First-principles data

Compound, Space group, Theory, Result
HfCu4GeO8, #12, DFT-PBEsol, total magnetic moment per atom 0.3 μ_B/atom
BiCs6SbS6, #160, DFT (r2SCAN), crystallographic density Dx 4.053 g/cc; mean nearest-neighbor separation 2.894 Å; a-axis length 11.44 Å; unit cell dimension c 14.32 Å; average first-shell bond length around the S site 2.479 Å